Calculated properties

With PBEsol, we obtain for Zn3Mg2S4Se (Imm2, no. 44) an atomic volume of 21.1 Å³ per atom.

With LDA, we obtain for AlSeH (P1, no. 1) (remark: doubtful: the cell isn't fully relaxed) an atomic volume of 19.9 Å³ per atom.